Crystal	Case	Method	Remark	Bader charge of the reacting Zr atom in the activated complex [e]	Bader charge of the reacting F atom in the activated complex [e]	Bader charge of the reacting H atom in the activated complex [e]
(100) surface of β-ZrF4	ligand transfer F* + HCOOH → HCOO* + HF, which hands HCOO to a top Zr atom (originally bonded to 6 F), 1.54 nm² cell	r2SCAN+rVV10	the saddle may be that of another motion	2.87	-0.76	0.78